Calculated properties

1. silver selenide (Ag5Se4) (I4/m), copper-for-silver substitution (6-fold site), 1 out of 15: optPBE-vdW density of states within about 0.4 eV of the Fermi level 0.479 states/eV per atom
2. Sb4SeTe5 (R3m), arsenic-for-selenium substitution, 1 out of 4: SevenNet-0+D3(BJ) (machine-learned potential) substitution energy 0.66 eV
3. zirconium titanium nitride (ZrTi2N) (Cmmm), niobium-for-titanium substitution, 1 out of 18: r2SCAN+D3(BJ)-ATM+SOC density of states within about 0.4 eV of the Fermi level 0.536 states/eV per atom
4. magnesium tin zinc oxide (Mg2SnZnO4) (Pm): rMGGAC theoretical widest gap near the Fermi level 1.531 eV, theoretical gap between filled and empty levels 1.531 eV
5. VRuIr6 intermetallic (P4/mmm), neutral iridium on the ruthenium site, 32-atom host supercell: HSE06 density of states within about 0.4 eV of the Fermi level 0.638 states/eV per atom
6. C40 TaSi2 (P6422), antimony-for-tantalum substitution, 16.7% Sb doping: TPSS density of states within about 0.4 eV of the Fermi level 0.269 states/eV per atom
7. TaMn2Ga intermetallic (Fm-3m), niobium-for-tantalum substitution, 1 out of 8: r2SCAN density of states within about 0.4 eV of the Fermi level 0.578 states/eV per atom, spin polarisation near the Fermi level -2.14 %, net spin moment of the cell 40.79 μB, largest spin moment on one atom 3.236 μB
8. alpha-V2O5, magnesium-for-vanadium substitution, 1 out of 8: r2SCAN+rVV10 (remark: doubtful: this method may have relaxed the cell to another structure than the given one) net spin moment of the cell 1 μB, largest spin moment on one atom 0.450 μB
9. SrCa5Zn6 (Cmmm): BEEF-vdW density of states within about 0.4 eV of the Fermi level 0.692 states/eV per atom
10. LaRuNAs(100) surface (P4/nmm), 6.1 Å slab: HSE06 (remark: doubtful: it includes the strain energy of another functional's geometry) surface energy 1.49 J/m²
11. CsO2Cl(100) surface (Cmcm), 6.5 Å slab: PBEsol+D3 (remark: doubtful: it includes the strain energy of another functional's geometry) surface energy 0.35 J/m²
12. Ba4PoI4 (C2/m): HSE06 density of states within about 0.4 eV of the Fermi level 0.424 states/eV per atom
13. Cr3Si-type Nb3Al, rhenium-for-niobium substitution, 1 out of 24: r2SCAN+rVV10 density of states within about 0.4 eV of the Fermi level 1.116 states/eV per atom
14. WCo3 intermetallic (Pmmn), (100) surface, 6.1 Å slab: PBEsol+DMFT largest lasting moment of a d shell in the paramagnet 0.616 μB, largest instantaneous moment of a d shell 1.551 μB, mass enhancement of the quasiparticles 1.839
15. Zr3Nb2N5 (C2/m), (100) surface, 13.8 Å film: HSE12 density of states within about 0.2 eV of the Fermi level 0.270 states/eV per atom
16. lanthanum rhodium antimonide (LaRhSb2) (P4/nmm), (101) surface, 12.0 Å slab: r2SCAN mean distance to the nearest neighbour 2.816 Å, distance between the film's outermost nuclei 11.37 Å, shortest distance between two atoms 2.537 Å